Computed values

r2SCAN+rVV10 run on Hf0.5Zr0.5O2 (tetragonal, P42/nmc, (100) orientation) between the Si-terminated (001) faces of two CoSi2 electrodes shorted together, 8 cation planes thick, ordered alloy, clamped to the polar phase's lattice, pseudocubic indices, fourfold axis in the plane along the polar phase's long axis, fluorite-type CoSi2 strained to fit the film, abrupt single-domain model, planes counted from an interface, mean of both sides (remark: not checked against measurements; the electrode is strained by up to 5.1%; the film didn't stay uniform, so its phase and any polarization are only the starting ones) finished: avg. cation Bader charge, cation plane no. 1 = 2.45 e, avg. cation Bader charge, cation plane no. 2 = 2.67 e, avg. cation Bader charge, cation plane no. 3 = 2.67 e, avg. cation Bader charge, cation plane no. 4 = 2.67 e
r2SCAN+rVV10 run on polar Pca2_1 Hf0.5Zr0.5O2(111) slab between the (0001) faces of two ruthenium electrodes shorted together, 6 cation planes thick, ordered alloy, hcp Ru strained to fit the film, abrupt single-domain model, polarization counted from cubic fluorite, polarized from bottom to top, with one added H atom in the bottom electrode, one per 45 Å², neutral cell, planes counted from the interface that the polarization points away from (remark: not checked against measurements) finished: avg. cation Bader charge, cation plane no. 1 = 2.57 e, avg. cation Bader charge, cation plane no. 2 = 2.67 e, avg. cation Bader charge, cation plane no. 3 = 2.67 e, avg. cation Bader charge, cation plane no. 4 = 2.67 e, avg. cation Bader charge, cation plane no. 5 = 2.67 e, avg. cation Bader charge, cation plane no. 6 = 2.52 e
r2SCAN+rVV10 run on slab of Pca2_1 Hf0.5Zr0.5O2(111) in contact on both sides with the (111) surface of short-circuited platinum electrodes, 6 cation planes thick, ordered alloy, fcc Pt strained to fit the film, abrupt single-domain model, polarization counted from cubic fluorite, polarized from bottom to top, with one O vacancy just above cation plane 1 from the bottom (by its place in the cubic fluorite), on a site that is fourfold in the bulk, one per 45 Å², neutral cell, planes counted from the interface that the polarization points away from (remark: not checked against measurements; an electrode reconstructed) finished: avg. cation Bader charge, cation plane no. 1 = 2.57 e, avg. cation Bader charge, cation plane no. 2 = 2.66 e, avg. cation Bader charge, cation plane no. 3 = 2.67 e, avg. cation Bader charge, cation plane no. 4 = 2.67 e, avg. cation Bader charge, cation plane no. 5 = 2.67 e, avg. cation Bader charge, cation plane no. 6 = 2.58 e
r2SCAN+rVV10 run on polar Pca2_1 ZrO2(001) slab between the (111) faces of two rhodium electrodes shorted together, 8 cation planes thick, fcc Rh strained to fit the film, abrupt single-domain model, polarization counted from cubic fluorite, planes counted from the interface that the polarization points away from (remark: not checked against measurements) finished: avg. cation Bader charge, cation plane no. 1 = 2.59 e, avg. cation Bader charge, cation plane no. 2 = 2.68 e, avg. cation Bader charge, cation plane no. 3 = 2.68 e, avg. cation Bader charge, cation plane no. 4 = 2.68 e, avg. cation Bader charge, cation plane no. 5 = 2.68 e, avg. cation Bader charge, cation plane no. 6 = 2.68 e
r2SCAN+rVV10 run on parallel-plate capacitor of wurtzite-type AlN(0001) with both Cu(111) plates grounded, single-domain film of 8 cation layers, sharp interfaces, fcc Cu electrodes strained to the film lattice, layer 1 at the interface P points away from (remark: not checked against measurements) finished: avg. cation Bader charge, cation plane no. 1 = 2.41 e, avg. cation Bader charge, cation plane no. 2 = 2.41 e, avg. cation Bader charge, cation plane no. 3 = 2.41 e, avg. cation Bader charge, cation plane no. 4 = 2.41 e, avg. cation Bader charge, cation plane no. 5 = 2.41 e, avg. cation Bader charge, cation plane no. 6 = 2.41 e
r2SCAN+rVV10 run on a shorted capacitor of wurtzite Al0.67Sc0.33N (0001) between Co-ended CoAl(001) electrodes, 8 cation planes thick, ordered alloy with zigzag chains of the rarer cation, CsCl-type CoAl strained to fit the film, abrupt single-domain model, planes counted from the interface that the polarization points away from (remark: not checked against measurements) finished: avg. cation Bader charge, cation plane no. 1 = 2.21 e, avg. cation Bader charge, cation plane no. 2 = 2.23 e, avg. cation Bader charge, cation plane no. 3 = 2.23 e, avg. cation Bader charge, cation plane no. 4 = 2.23 e, avg. cation Bader charge, cation plane no. 5 = 2.23 e, avg. cation Bader charge, cation plane no. 6 = 2.23 e
r2SCAN+rVV10 run on ZrN/o-HfO2/ZrN stack in short circuit ((001)-oriented Pca2_1 film, Zr-terminated (111) electrodes), 8 cation layers thick, rock-salt ZrN strained to match the film, abrupt interfaces, single domain, polarization referenced to cubic fluorite, layers numbered from the interface the polarization points away from (remark: not checked against measurements; the electrode is strained by up to 6.9%) finished: avg. cation Bader charge, cation plane no. 1 = 2.18 e, avg. cation Bader charge, cation plane no. 2 = 2.66 e, avg. cation Bader charge, cation plane no. 3 = 2.66 e, avg. cation Bader charge, cation plane no. 4 = 2.66 e, avg. cation Bader charge, cation plane no. 5 = 2.66 e, avg. cation Bader charge, cation plane no. 6 = 2.65 e
r2SCAN+rVV10 run on parallel-plate capacitor of wurtzite-type Al0.67Sc0.33N(0001) with both Pt(001) plates grounded, single-domain ordered alloy film of 8 cation planes, less abundant cation in zigzag chains, atomically sharp contacts to fcc platinum strained to the film, first plane at the interface P points away from (remark: not checked against measurements; the electrode is strained by up to 5.8%) finished: avg. cation Bader charge, cation plane no. 1 = 2.22 e, avg. cation Bader charge, cation plane no. 2 = 2.22 e, avg. cation Bader charge, cation plane no. 3 = 2.22 e, avg. cation Bader charge, cation plane no. 4 = 2.22 e, avg. cation Bader charge, cation plane no. 5 = 2.22 e, avg. cation Bader charge, cation plane no. 6 = 2.22 e
r2SCAN+rVV10 run on short-circuited capacitor of tetragonal P4mm KNbO3(001) with Ni-terminated NiAl(001) electrodes, abrupt interfaces, CsCl-type NiAl strained to match a single-domain, KO-terminated film of 17 cation planes, numbered from the film face carrying negative bound charge (remark: not checked against measurements) finished: avg. cation Bader charge, cation plane no. 1 = 0.78 e, avg. cation Bader charge, cation plane no. 2 = 2.84 e, avg. cation Bader charge, cation plane no. 3 = 0.83 e, avg. cation Bader charge, cation plane no. 4 = 2.86 e, avg. cation Bader charge, cation plane no. 5 = 0.83 e, avg. cation Bader charge, cation plane no. 6 = 2.86 e
r2SCAN+rVV10 run on short-circuited IrAl(110)/Hf0.5Zr0.5O2(001)/IrAl(110) capacitor with a ferroelectric Pca2_1 film, 8 cation planes thick, ordered alloy, CsCl-type IrAl strained to fit the film, abrupt single-domain model, polarization counted from cubic fluorite, polarized from bottom to top, with one O vacancy in the outermost layer at the bottom interface, one per 79 Å², neutral cell, planes counted from the interface that the polarization points away from (remark: not checked against measurements) finished: avg. cation Bader charge, cation plane no. 1 = 2.50 e, avg. cation Bader charge, cation plane no. 2 = 2.67 e, avg. cation Bader charge, cation plane no. 3 = 2.67 e, avg. cation Bader charge, cation plane no. 4 = 2.67 e, avg. cation Bader charge, cation plane no. 5 = 2.67 e, avg. cation Bader charge, cation plane no. 6 = 2.67 e
r2SCAN+rVV10 run on shorted PbTiO3 FeCAP (P4mm phase, (001) orientation) with SrO-terminated SrMoO3(001) on both sides, 17 cation planes thick, ending in TiO2, cubic perovskite SrMoO3 strained to fit the film, abrupt single-domain model, planes counted from the interface that the polarization points away from (remark: not checked against measurements) finished: avg. cation Bader charge, cation plane no. 1 = 2.30 e, avg. cation Bader charge, cation plane no. 2 = 1.43 e, avg. cation Bader charge, cation plane no. 3 = 2.31 e, avg. cation Bader charge, cation plane no. 4 = 1.43 e, avg. cation Bader charge, cation plane no. 5 = 2.31 e, avg. cation Bader charge, cation plane no. 6 = 1.43 e
r2SCAN+rVV10 run on polar Pca2_1 Hf0.5Zr0.5O2(001) slab between the (110) faces of two molybdenum electrodes shorted together, 8 cation planes thick, ordered alloy, bcc Mo strained to fit the film, abrupt single-domain model, polarization counted from cubic fluorite, with Ta in place of all the outermost cations and 1/2 O added for each outermost cation at its top interface, polarized toward the top interface, planes counted from the interface that the polarization points away from (remark: not checked against measurements) finished: avg. cation Bader charge, cation plane no. 1 = 2.44 e, avg. cation Bader charge, cation plane no. 2 = 2.67 e, avg. cation Bader charge, cation plane no. 3 = 2.67 e, avg. cation Bader charge, cation plane no. 4 = 2.67 e, avg. cation Bader charge, cation plane no. 5 = 2.67 e, avg. cation Bader charge, cation plane no. 6 = 2.67 e
r2SCAN+rVV10 run on a shorted capacitor of tetragonal (P42/nmc) ZrO2 (100) between W(110) electrodes, 8 cation planes thick, clamped to the polar phase's lattice, pseudocubic indices, fourfold axis in the plane along the polar phase's long axis, bcc W strained to fit the film, abrupt single-domain model, planes counted from an interface, mean of both sides (remark: not checked against measurements) finished: avg. cation Bader charge, cation plane no. 1 = 2.34 e, avg. cation Bader charge, cation plane no. 2 = 2.67 e, avg. cation Bader charge, cation plane no. 3 = 2.68 e, avg. cation Bader charge, cation plane no. 4 = 2.68 e
r2SCAN+rVV10 run on MFM capacitor at 0 V (ferroelectric: tetragonal P4mm PbTiO3 (001), both electrodes: Pd (001)), 17 cation planes thick, ending in PbO, fcc Pd strained to fit the film, abrupt single-domain model, planes counted from the interface that the polarization points away from (remark: not checked against measurements) finished: avg. cation Bader charge, cation plane no. 1 = 1.39 e, avg. cation Bader charge, cation plane no. 2 = 2.29 e, avg. cation Bader charge, cation plane no. 3 = 1.43 e, avg. cation Bader charge, cation plane no. 4 = 2.30 e, avg. cation Bader charge, cation plane no. 5 = 1.43 e, avg. cation Bader charge, cation plane no. 6 = 2.30 e
r2SCAN+rVV10 run on a shorted capacitor of wurtzite GaN (0001) between Zr-ended ZrN(111) electrodes, 8 cation planes thick, rock-salt ZrN strained to fit the film, abrupt single-domain model, planes counted from the interface that the polarization points away from (remark: not checked against measurements) finished: avg. cation Bader charge, cation plane no. 1 = 1.53 e, avg. cation Bader charge, cation plane no. 2 = 1.61 e, avg. cation Bader charge, cation plane no. 3 = 1.61 e, avg. cation Bader charge, cation plane no. 4 = 1.62 e, avg. cation Bader charge, cation plane no. 5 = 1.62 e, avg. cation Bader charge, cation plane no. 6 = 1.62 e
r2SCAN+rVV10 run on a shorted capacitor of tetragonal (P4mm) PbTiO3 (001) between Pt(001) electrodes, 25 cation planes thick, ending in PbO, fcc Pt strained to fit the film, abrupt single-domain model, planes counted from the interface that the polarization points away from (remark: not checked against measurements) finished: avg. cation Bader charge, cation plane no. 1 = 1.43 e, avg. cation Bader charge, cation plane no. 2 = 2.28 e, avg. cation Bader charge, cation plane no. 3 = 1.43 e, avg. cation Bader charge, cation plane no. 4 = 2.29 e, avg. cation Bader charge, cation plane no. 5 = 1.43 e, avg. cation Bader charge, cation plane no. 6 = 2.29 e
r2SCAN+rVV10 run on a shorted capacitor of polar (Pca21) ZrO2 (001) between N-ended TaN(111) electrodes, 8 cation planes thick, rock-salt TaN strained to fit the film, abrupt single-domain model, polarization counted from cubic fluorite, polarity named as it started, planes counted from the interface that the polarization points away from (remark: not checked against measurements; the film didn't stay uniform, so its phase and any polarization are only the starting ones; an electrode reconstructed) finished: avg. cation Bader charge, cation plane no. 1 = 2.64 e, avg. cation Bader charge, cation plane no. 2 = 2.67 e, avg. cation Bader charge, cation plane no. 3 = 2.68 e, avg. cation Bader charge, cation plane no. 4 = 2.68 e, avg. cation Bader charge, cation plane no. 5 = 2.68 e, avg. cation Bader charge, cation plane no. 6 = 2.68 e
r2SCAN+rVV10 run on short-circuited RhAl(110)/Hf0.5Zr0.5O2(001)/RhAl(110) capacitor with a ferroelectric Pca2_1 film, 8 cation planes thick, ordered alloy, CsCl-type RhAl strained to fit the film, abrupt single-domain model, polarization counted from cubic fluorite, polarized from bottom to top, with one O moved from the film's outermost layer into the electrode at the top interface, one per 79 Å², neutral cell, planes counted from the interface that the polarization points away from (remark: not checked against measurements; an electrode reconstructed; the defect is spread over several sites) finished: avg. cation Bader charge, cation plane no. 1 = 2.51 e, avg. cation Bader charge, cation plane no. 2 = 2.67 e, avg. cation Bader charge, cation plane no. 3 = 2.67 e, avg. cation Bader charge, cation plane no. 4 = 2.67 e, avg. cation Bader charge, cation plane no. 5 = 2.67 e, avg. cation Bader charge, cation plane no. 6 = 2.67 e
r2SCAN+rVV10 run on short-circuited IrO2(100)/wz-AlN(0001)/IrO2(100) heterostructure with each electrode terminated by its O plane, 8 cation planes thick, rutile IrO2 strained to fit the film, single domain, planes counted from the interface that the polarization points away from (remark: not checked against measurements; an electrode reconstructed; an interface reacted) finished: avg. cation Bader charge, cation plane no. 1 = 2.42 e, avg. cation Bader charge, cation plane no. 2 = 2.40 e, avg. cation Bader charge, cation plane no. 3 = 2.40 e, avg. cation Bader charge, cation plane no. 4 = 2.40 e, avg. cation Bader charge, cation plane no. 5 = 2.40 e, avg. cation Bader charge, cation plane no. 6 = 2.40 e
r2SCAN+rVV10 run on a shorted capacitor of wurtzite GaN (0001) between Ir(111) electrodes, 8 cation planes thick, fcc Ir strained to fit the film, abrupt single-domain model, planes counted from the interface that the polarization points away from (remark: not checked against measurements) finished: avg. cation Bader charge, cation plane no. 1 = 1.60 e, avg. cation Bader charge, cation plane no. 2 = 1.62 e, avg. cation Bader charge, cation plane no. 3 = 1.62 e, avg. cation Bader charge, cation plane no. 4 = 1.62 e, avg. cation Bader charge, cation plane no. 5 = 1.62 e, avg. cation Bader charge, cation plane no. 6 = 1.62 e
r2SCAN+rVV10 run on WN/o-HfO2/WN stack in short circuit ((001)-oriented Pca2_1 film, N-terminated (0001) electrodes), 8 cation monolayers, NiAs-structured WN epitaxially strained to the film, atomically sharp interfaces, single domain, P measured from cubic fluorite, layers counted from the interface P points away from (remark: not checked against measurements; the electrode is strained by up to 6.7%; an electrode reconstructed) finished: avg. cation Bader charge, cation plane no. 1 = 2.61 e, avg. cation Bader charge, cation plane no. 2 = 2.64 e, avg. cation Bader charge, cation plane no. 3 = 2.64 e, avg. cation Bader charge, cation plane no. 4 = 2.65 e, avg. cation Bader charge, cation plane no. 5 = 2.65 e, avg. cation Bader charge, cation plane no. 6 = 2.65 e
r2SCAN+rVV10 run on polar Pca2_1 ZrO2(001) slab between the (111) faces of two copper electrodes shorted together, 8 cation planes thick, fcc Cu strained to fit the film, abrupt single-domain model, polarization counted from cubic fluorite, planes counted from the interface that the polarization points away from (remark: not checked against measurements) finished: avg. cation Bader charge, cation plane no. 1 = 2.61 e, avg. cation Bader charge, cation plane no. 2 = 2.68 e, avg. cation Bader charge, cation plane no. 3 = 2.68 e, avg. cation Bader charge, cation plane no. 4 = 2.69 e, avg. cation Bader charge, cation plane no. 5 = 2.69 e, avg. cation Bader charge, cation plane no. 6 = 2.69 e
r2SCAN+rVV10 run on BaTiO3(001) thin-film capacitor (polar tetragonal P4mm phase) with O-terminated RuO2(110) electrodes at zero bias (short circuit), 11 cation planes thick, ending in BaO, rutile RuO2 strained to fit the film, single domain, planes counted from the interface that the polarization points away from (remark: not checked against measurements; an interface reacted) finished: avg. cation Bader charge, cation plane no. 1 = 1.58 e, avg. cation Bader charge, cation plane no. 2 = 2.23 e, avg. cation Bader charge, cation plane no. 3 = 1.56 e, avg. cation Bader charge, cation plane no. 4 = 2.29 e, avg. cation Bader charge, cation plane no. 5 = 1.56 e, avg. cation Bader charge, cation plane no. 6 = 2.29 e
r2SCAN+rVV10 run on short-circuited NiSi2(111)/wz-ZnO(0001)/NiSi2(111) heterostructure with each electrode terminated by its Si plane, 8 cation planes thick, fluorite-type NiSi2 strained to fit the film, abrupt single-domain model, planes counted from the interface that the polarization points away from (remark: not checked against measurements) finished: avg. cation Bader charge, cation plane no. 1 = 1.25 e, avg. cation Bader charge, cation plane no. 2 = 1.27 e, avg. cation Bader charge, cation plane no. 3 = 1.26 e, avg. cation Bader charge, cation plane no. 4 = 1.26 e, avg. cation Bader charge, cation plane no. 5 = 1.27 e, avg. cation Bader charge, cation plane no. 6 = 1.27 e
r2SCAN+rVV10 run on MoN/o-HfO2/MoN stack in short circuit ((111)-oriented Pca2_1 film, Mo-terminated (0001) electrodes), 6 cation monolayers, NiAs-structured MoN epitaxially strained to the film, atomically sharp interfaces, single domain, P measured from cubic fluorite, layers counted from the interface P points away from (remark: not checked against measurements; the electrode is strained by up to 5.9%) finished: avg. cation Bader charge, cation plane no. 1 = 2.50 e, avg. cation Bader charge, cation plane no. 2 = 2.65 e, avg. cation Bader charge, cation plane no. 3 = 2.66 e, avg. cation Bader charge, cation plane no. 4 = 2.66 e, avg. cation Bader charge, cation plane no. 5 = 2.66 e, avg. cation Bader charge, cation plane no. 6 = 2.40 e
r2SCAN+rVV10 run on a shorted capacitor of tetragonal (P42/nmc) ZrO2 (100) between Mo(110) electrodes, 8 cation planes thick, clamped to the polar phase's lattice, pseudocubic indices, fourfold axis in the plane along the polar phase's long axis, bcc Mo strained to fit the film, abrupt single-domain model, planes counted from an interface, mean of both sides (remark: not checked against measurements) finished: avg. cation Bader charge, cation plane no. 1 = 2.34 e, avg. cation Bader charge, cation plane no. 2 = 2.67 e, avg. cation Bader charge, cation plane no. 3 = 2.68 e, avg. cation Bader charge, cation plane no. 4 = 2.68 e
r2SCAN+rVV10 run on parallel-plate capacitor of wurtzite-type AlN(0001) with both Ag(111) plates grounded, single-domain film of 8 cation layers, sharp interfaces, fcc Ag electrodes strained to the film lattice, layer 1 at the interface P points away from (remark: not checked against measurements; the electrode is strained by up to 5.3%; an electrode reconstructed) finished: avg. cation Bader charge, cation plane no. 1 = 2.39 e, avg. cation Bader charge, cation plane no. 2 = 2.40 e, avg. cation Bader charge, cation plane no. 3 = 2.40 e, avg. cation Bader charge, cation plane no. 4 = 2.40 e, avg. cation Bader charge, cation plane no. 5 = 2.40 e, avg. cation Bader charge, cation plane no. 6 = 2.40 e
r2SCAN+rVV10 run on polar Pca2_1 Hf0.5Zr0.5O2(001) slab between the (111) faces of two copper electrodes shorted together, thickness: 8 cation planes, alloy: ordered, electrodes: fcc Cu strained to the film, model: abrupt single-domain, P reference: cubic fluorite, plane numbering: along P (remark: not checked against measurements) finished: avg. cation Bader charge, cation plane no. 1 = 2.59 e, avg. cation Bader charge, cation plane no. 2 = 2.67 e, avg. cation Bader charge, cation plane no. 3 = 2.67 e, avg. cation Bader charge, cation plane no. 4 = 2.67 e, avg. cation Bader charge, cation plane no. 5 = 2.68 e, avg. cation Bader charge, cation plane no. 6 = 2.68 e
r2SCAN+rVV10 run on a shorted capacitor of tetragonal (P4mm) BaTiO3 (001) between Ag(001) electrodes, 17 cation planes thick, ending in TiO2, fcc Ag strained to fit the film, abrupt single-domain model, planes counted from the interface that the polarization points away from (remark: not checked against measurements) finished: avg. cation Bader charge, cation plane no. 1 = 2.21 e, avg. cation Bader charge, cation plane no. 2 = 1.56 e, avg. cation Bader charge, cation plane no. 3 = 2.29 e, avg. cation Bader charge, cation plane no. 4 = 1.56 e, avg. cation Bader charge, cation plane no. 5 = 2.29 e, avg. cation Bader charge, cation plane no. 6 = 1.56 e
r2SCAN+rVV10 run on a shorted capacitor of wurtzite GaN (0001) between N-ended TiN(111) electrodes, 8 cation planes thick, rock-salt TiN strained to fit the film, abrupt single-domain model, planes counted from the interface that the polarization points away from (remark: not checked against measurements; the electrode is strained by up to 6.6%; an electrode reconstructed) finished: avg. cation Bader charge, cation plane no. 1 = 1.62 e, avg. cation Bader charge, cation plane no. 2 = 1.62 e, avg. cation Bader charge, cation plane no. 3 = 1.62 e, avg. cation Bader charge, cation plane no. 4 = 1.62 e, avg. cation Bader charge, cation plane no. 5 = 1.62 e, avg. cation Bader charge, cation plane no. 6 = 1.62 e
r2SCAN+rVV10 run on MFM capacitor at 0 V (ferroelectric: tetragonal P4mm PbTiO3 (001), both electrodes: V (001)), 16 cation planes thick, ending in TiO2 below and PbO above, bcc V strained to fit the film, abrupt single-domain model, polarized away from the top interface, planes counted from the interface that the polarization points away from (remark: not checked against measurements; the electrode is strained by up to 7.9%) finished: avg. cation Bader charge, cation plane no. 1 = 1.24 e, avg. cation Bader charge, cation plane no. 2 = 2.28 e, avg. cation Bader charge, cation plane no. 3 = 1.42 e, avg. cation Bader charge, cation plane no. 4 = 2.28 e, avg. cation Bader charge, cation plane no. 5 = 1.43 e, avg. cation Bader charge, cation plane no. 6 = 2.28 e
r2SCAN+rVV10 run on TiN/o-Hf0.5Zr0.5O2/TiN stack in short circuit ((001)-oriented Pca2_1 film, Ti-terminated (111) electrodes), 10 cation planes thick, ordered alloy, rock-salt TiN strained to fit the film, abrupt single-domain model, polarization counted from cubic fluorite, planes counted from the interface that the polarization points away from (remark: not checked against measurements; the film became distorted at an interface) finished: avg. cation Bader charge, cation plane no. 1 = 2.19 e, avg. cation Bader charge, cation plane no. 2 = 2.67 e, avg. cation Bader charge, cation plane no. 3 = 2.67 e, avg. cation Bader charge, cation plane no. 4 = 2.67 e, avg. cation Bader charge, cation plane no. 5 = 2.67 e, avg. cation Bader charge, cation plane no. 6 = 2.67 e